Crystal; Symmetry; Case; Theory; Remark; Result
As2 Ba1 Nb1 Rh1; No. 119; -; r2SCAN meta-GGA; -; "interband imaginary permittivity ε″ at 3 eV 12; interband imaginary permittivity ε″ at 5 eV 7.7"
Ag3 Au1 La4; No. 123; -; r2SCAN meta-GGA; -; "CIELAB lightness L* 80; CIELAB red-green coordinate a* -10; CIELAB b* 10; CIELAB chroma C* 14"
MnCo5; P4/mmm; -; r2SCAN meta-GGA; -; magnetic moment at the Mn site 3.38 μ_B
C9H19B10N; P-1; -; r2SCAN+rVV10; -; "density of states effective mass for electrons 8.2 m0; Nc at 300 K 5.9e+20 cm⁻³; splitting between the lowest and second-lowest conduction bands 0.00 eV; hole mass 11 m0; valence-band density-of-states effective mass 6.8 m0; VB effective density of states at 300 K 4.4e+20 cm⁻³"
Pd(SO4)2·2H2O; P21/c; -; r2SCAN+rVV10; -; "valence-band density-of-states effective mass 17 m0; VB effective density of states at 300 K 1.8e+21 cm⁻³; ΔE(VB1–VB2) 0.00 eV"
Au2 La2 Y1; No. 127; -; r2SCAN meta-GGA; -; "nearest-neighbour La–Au distance 3.12 Å; nearest-neighbour Y–Au distance 3.28 Å"
BaAg2GeSe2S2; C2; -; HSE06 hybrid DFT; -; "theoretical minimum direct energy gap 1.36 eV; theoretical band-gap energy (incl. SOC) 1.33 eV"
Co2 P2 Y1; No. 129; -; r2SCAN meta-GGA; metallic, and in good metals electrons carry most of the heat; "Pugh ratio (K/G) 1.84; longitudinal speed of sound 6.64 km s⁻¹; transverse sound velocity 3.73 km s⁻¹; average sound velocity 4.15 km s⁻¹; θD 515 K; κ_min 1.4 W/(m·K)"
Fe1 Na4 O6 Sb1; No. 5; -; r2SCAN+U; -; energy separation to the next valence band of the same spin 0.03 eV
C20H22AuF6N2O6Sb; P-1; -; r2SCAN + SOC; -; r2SCAN-calculated gap including spin-orbit effects 3.08 eV
Hf1 Se4 Ta1; No. 12; -; r2SCAN+rVV10; -; E_form -1.20 eV/atom
Hf2 In1 Nb1; No. 123; -; r2SCAN meta-GGA; -; "nearest-neighbour Hf–Nb distance 2.94 Å; nearest-neighbour Hf–In distance 3.08 Å"
S3 Te1 Tl1; No. 12; -; r2SCAN+rVV10; -; "first-neighbor distance r(S–S) 2.05 Å; nearest-neighbour Te–S distance 2.37 Å; nearest-neighbour Tl–S distance 3.15 Å"
C16H18Br2N2NiO2S4; No. 2; -; r2SCAN+rVV10; -; "main component Vzz of the EFG tensor at N -6.84 ×10²¹ V/m²; EFG asymmetry parameter η at the N site 0.24; N quadrupolar coupling constant CQ (absolute value) 3.38 MHz; highest ν_NQR(N) 2.74 MHz; main component Vzz of the EFG tensor at Ni 0.58 ×10²¹ V/m²; EFG asymmetry parameter η at the Ni site 0.47"
Cs2LiGdAt6; Fm-3m; 155Gd Mössbauer spectrum; r2SCAN+rVV10; -; "Gd Mössbauer isomer shift with respect to a source in SmPd3 0.54 mm/s; Gd quadrupole coupling constant 0.00 mm/s"
Bi1 Ca1 O6 Rh2; No. 146; -; r2SCAN meta-GGA; -; 15 component of the elastic stiffness tensor in Voigt notation -4.4 GPa
Pt12 V1 Y3; No. 123; -; r2SCAN meta-GGA; -; "main component Vzz of the EFG tensor at V -3.23 ×10²¹ V/m²; EFG asymmetry parameter η at the V site 0.00; V quadrupolar coupling constant CQ (absolute value) 4.06 MHz; highest ν_NQR(V) 0.871 MHz"
Bi1 Br2 O2 Pm1; No. 99; -; r2SCAN+rVV10; -; "density of states effective mass for electrons 0.29 m0; Nc at 300 K 3.9e+18 cm⁻³; splitting between the lowest and second-lowest conduction bands 2.55 eV; hole mass 1.6 m0; valence-band density-of-states effective mass 4.5 m0; VB effective density of states at 300 K 2.4e+20 cm⁻³"
Ir6 Mn1 Sc5; No. 71; 193Ir Mössbauer spectrum; r2SCAN meta-GGA; -; average isomer shift relative to Ir metal 0.86 mm/s
Ru3 Ta1; No. 62; -; r2SCAN meta-GGA; -; "reflectance at 450 nm 65 %; reflectance at 550 nm 65 %; reflectance at 633 nm 65 %; reflectance at 650 nm 65 %"
Ca1 Eu2 O8 V2; No. 166; -; r2SCAN meta-GGA; -; average electron effective mass 2.30 m0
C4H6O6; No. 2; -; r2SCAN+rVV10; -; "mean Bader atomic volume of carbon 5.1 Å3; mean Bader atomic volume of hydrogen 2.9 Å3; mean Bader atomic volume of oxygen 15.0 Å3"
Al3 Er1 Ni2; No. 191; -; r2SCAN meta-GGA; -; "partial DOS of Er 5d states at EF per eV and Er atom 0.53; partial DOS of Ni 3d states at EF per eV and Ni atom 0.29; partial DOS of Al 3p states at EF per eV and Al atom 0.20"
TlTa(PO4)2; P-3m1; -; r2SCAN meta-GGA; -; atomic volume 16.1 Å^3/atom